DFT results

formula; case; method; remark; result
dissociation step *Al(CH₃)₃I → *Al(CH₃)₂I + *CH₃ on the (111) facet of Cu; -; harmonic transition-state theory on r2SCAN+rVV10//rev-vdW-DF2; the same calculation in rev-vdW-DF2 missed its lab check on barriers; lg(k_rev/s⁻¹) at 300 °C, site-normalised, unit coverages 1.3
gaseous In(OEt)3⁺; doublet, cation of: triethoxoindium; ωB97X-D3(BJ); -; "Hirshfeld partial charge on indium 0.81 e; least positive Hirshfeld charge on one ethoxo ligand -0.08 e; most positive Hirshfeld charge on one ethoxo ligand 0.36 e; net Hirshfeld spin population at the In site 0.01; lowest Hirshfeld spin population on one ethoxo ligand 0.00; highest Hirshfeld spin population on one ethoxo ligand 0.98"
CH₃C(C)NH₂ adsorbed on the Rh(111) surface; -; rev-vdW-DF2; this method missed its lab check; E_f [CH₄(g)/NH₃(g)/H₂(g) reference] 1.97 eV
one Ar atom on free-standing monolayer h-BN with a triangular nine-atom hole (six B and three N) whose 9 rim atoms each carry one H; -; transition-state theory on HSE06-D3(BJ) on r2SCAN+rVV10 geometries; "not checked against measurements; rough, by a factor of ten or more; no tunnelling"; "common logarithm of the passage rate in s⁻¹ through one opening from gas at 1 bar and 25 °C 4.4; common logarithm of the passage rate in s⁻¹ through one opening from gas at 1 bar and 400 °C 5.7"
vacant O site near the boundary between non-crystalline Al₂O₃ and non-crystalline In₃GaZn₂O₈; 3.9 Å from interface 1 in a-In₃GaZn₂O₈, coordinated by 1 Ga, 2 In and 1 Zn; HSE06; "one site in one model; shallow levels aren't counted; the defect moves or rebonds away from this site; a lower structure may be missing"; equilibrium charge state over the entire bandgap of amorphous In₃GaZn₂O₈ 2 e
NF₃ adsorbed on fluorinated monoclinic HfO₂(001) with 7.6 bridging F per nm²; undissociated, 0.95 molecules/nm²; RPBE-D3//r2SCAN+rVV10; "not checked against measurements; one of several forms of this termination; the surface is metastable, as it has a lower form; at best metastable, as a reacted form is lower in r2SCAN+rVV10"; E_ads (negative for stable adsorption) -0.16 eV
tetragonal P42/nmc Hf₀.₅Zr₀.₅O₂ with Sn substituting 6.25% of the cations; 0% biaxial strain relative to the polar phase's (001) plane, lowest-energy orientation for this phase, one Hf₁₅Zr₁₅Sn₂O₆₄ SQS cell; r2SCAN+rVV10; not checked against measurements; one third of the trace of the optical dielectric tensor 4.87
H-containing amorphous SiOCN (11 at.% H, simulated as Si₄₀O₄₀N₁₈C₁₀H₁₄); reaction Si-N + NH3 → Si-NH2 + H-N of one molecule with one Si-N bond, one representative 1.77 Å bond forming Si–N–Si angles of 107° and 122°, with 1 O, 2 N and 1 C ligands on the attacked Si and 3 Si on the leaving N; r2SCAN+rVV10; "barely checked against measurements; the glass is a bond-switching model; probably about 0.2 eV too low, to judge by coupled cluster on molecules; leaves out any barrier to the bond's final parting"; transition state energy ETS (referenced to the free gas and pristine glass) 3.53 eV